Calculated properties

crystal & case & theory & result \\
\hline
ZrO2 in the polar orthorhombic Pca2_1 structure with Gd replacing 6.25% and Si replacing 3.12% of the cations, charge-balanced by vacancies on 1.56% of the O sites & σ = 0, single SQS configuration, Zr29Gd2SiO63 & r2SCAN+rVV10 & mean Bader charge of Gd 2.21 e; mean Bader charge of Zr 2.69 e; mean Bader charge of Si 3.30 e; mean Bader charge of O -1.36 e \\
polar o-Hf0.5Zr0.5O2 with 6.25% of the cations replaced by Gd and 1.56% of the O sites left vacant as compensation & (001) layer biaxially strained by -2%, one Hf15Zr15Gd2O63 quasirandom cell, no configurational averaging & r2SCAN+rVV10 & mean Bader charge of Gd 2.19 e; mean Bader charge of Hf 2.72 e; mean Bader charge of Zr 2.68 e; mean Bader charge of O -1.36 e \\